Calculations on the Cu-Y pair (Cu_i–Y_Hf) in monoclinic hafnium(IV) oxide (charge -1, spin 1/2, about C1 symmetry, nucleus: Hf with 7 O at 2.04 to 2.26 Å, 4.28 Å from the atom with the most spin) with DFT-HSE06 (remark: hardly checked against measurements for such a metal; this charge is never the stable one; the orbital term is left out, and may be large; the isotropic part lacks core polarization) yield a hafnium-177 hyperfine interaction tensor eigenvalue closest to zero of 38.8 MHz, an intermediate-magnitude principal value of the ¹⁷⁷Hf hyperfine tensor of 39.6 MHz and a ¹⁷⁷Hf principal hyperfine coupling constant (largest in magnitude) of 42.9 MHz.
With DFT-HSE06, we obtain for the Si-Hf pair (Si_Ge–Hf_Ge) in hexagonal germanium(IV) oxide (charge +1, spin 1/2, about C1 symmetry, nucleus: Hf with 4 O at 1.90 to 2.10 Å, part of the defect, 2.1 Å from the atom with the most spin) (remark: HSE06, which gave the structure, may spread the hole too far; the isotropic part lacks core polarization) a hafnium-177 hyperfine interaction tensor eigenvalue closest to zero of -21.6 MHz, an intermediate-magnitude principal value of the ¹⁷⁷Hf hyperfine tensor of -24.5 MHz and a ¹⁷⁷Hf principal hyperfine coupling constant (largest in magnitude) of -26.9 MHz.
With DFT-HSE06, we obtain for the vacancy-W pair (V_O–W_Hf) in hafnium zirconate in Pc, No. 7 (polar orthorhombic phase, Hf and Zr in alternate (001) planes, charge -1, spin 1/2, on the O site with 1 Hf and 2 Zr at a mean 2.11 Å, about C1 symmetry, nucleus: Hf with 7 O at 2.04 to 2.25 Å, 3.43 Å from the atom with the most spin) (remark: hardly checked against measurements for such a metal; this charge is never the stable one; the ground state is unsure; the isotropic part lacks core polarization) a hafnium-177 hyperfine interaction tensor eigenvalue closest to zero of 16.5 MHz, an intermediate-magnitude principal value of the ¹⁷⁷Hf hyperfine tensor of 17.2 MHz and a ¹⁷⁷Hf principal hyperfine coupling constant (largest in magnitude) of 18.1 MHz.